Calculations on the (0001) face of Hf₄BN₂ in #166 with RPBE yield a RPBE E_ads(CO, molecular) of -2.81 eV.

With RPBE, we obtain for the (100) face of CsCl-type LiAg in #221 a RPBE E_ads(CO, molecular) of -0.36 eV.